DFT results

GaAs (gallium arsenide) (F-43m), 90° partial dislocation of Shockley type, Burgers vector 1/6⟨112⟩, line along ⟨110⟩, glide plane (111), core structure: glide set, with the double-period reconstruction, dipole array with cores 20 Å apart
functional: HSE06 on r²SCAN geometries
remark: not checked against measurements
total energy per unit length of dislocation line, E_core + E_el + E_SF, As/Ga core average: 0.558 eV/Å

N-substituted o-ZrO2 (Pca2₁, polar) with N on 3.12% of anion sites and compensating vacancies on 1.56% of O sites, film orientation: (001), biaxial strain: -2%, cell: Zr32O61N2, single domain, long axis: 1, polarization direction (fluorite reference): 3
functional: LDA
remark: not checked against measurements; functionals disagree widely
piezoelectric coefficient e33: -0.81 C/m²

transition state in the aqueous oxidation of the Ge-H bond of Ge(GeH3)2(OH)-H (a cluster model of germanium) by HO2⁻, 3 further explicit waters, etchant at 1 mol/L, one-step oxidation; at this point: Ge-O forms, H-O forms, Ge-H breaks, O-O breaks and 2 H transfers
functional: ωB97M-V/SMD//B3LYP-D4
remark: probably too high, as this functional overestimates saddles with a long O-O bond
WBI(Ge–H_leaving): 0.59
net atomic charge of the germanium centre from intrinsic atomic orbitals: 0.57 e
net atomic charge of the leaving H from IAO population analysis: 0.06 e
Wiberg index of the developing Ge···O bond: 0.16

RuAl (ruthenium aluminide) (Pm-3m), vacancy-assisted Mn migration, occupying the Al lattice site, associated with a missing Al atom
functional: optB86b-vdW on r²SCAN geometries
remark: the same calculation in r2SCAN missed its lab check; the vacancy wasn't relaxed in its final electronic state
activation energy for diffusion with a frozen-in vacancy concentration: 3.97 eV

the reaction CH3CCH3* → CH3CCH2* + H* on Al-terminated Al3Ti(110)
functional: harmonic transition-state theory on rev-vdW-DF2
remark: this method missed its lab check on barriers
base-10 logarithm of the forward reaction rate constant in s⁻¹ at 200 °C: 1.5
base-10 logarithm of the forward reaction rate constant in s⁻¹ at 300 °C: 3.5
base-10 logarithm of the forward reaction rate constant in s⁻¹ at 400 °C: 4.9
log10 of the reverse rate constant in s⁻¹ at 300 °C, per site at unit coverages: 5.2

hydrogenated amorphous silicon carbide (SiC:H) with 42% H (modelled as Si40C44H60), reaction Si-Si + NH3 → Si-NH2 + H-Si of one molecule with one Si-Si bond, at one 2.39 Å bond picked for a low transition state, with the attacked Si bonded to 2 C and 2 Si, and the leaving Si to 1 H, 2 C and 1 Si at angles of 98°, 116° and 116° to the bond
functional: transition-state theory on r²SCAN+rVV10
remark: not checked against measurements; the glass is a bond-switching model; may be several orders of magnitude too high; no tunnelling or back reaction
log10 of the rate constant in s⁻¹ from the pre-reaction complex at 25 °C: -12.1
log10 of the number of reactions per bond per second at 25 °C when equilibrated with the gas at 1 bar: -20.0

HfO2 (hafnium oxide) (Pca21), H_i-H_i, charge 0, C1 symmetry, local vibrational mode: the highest of 4, mainly a stretch of H-H
functional: r²SCAN
ν_harm: 4200 1/cm
harmonic frequency with both H atoms of the defect replaced by D: 2971 1/cm

P42/nmc tetragonal ZrO2 containing 6.25% lanthanum and 6.25% vanadium on the metal sites, stress-free, Zr28La2V2O64 SQS supercell, one configuration
functional: PBEsol
remark: not checked against measurements
smallest pseudocubic lattice constant: 5.099 Å
second-longest pseudocubic lattice parameter: 5.134 Å
longest edge of the pseudocubic cell: 5.201 Å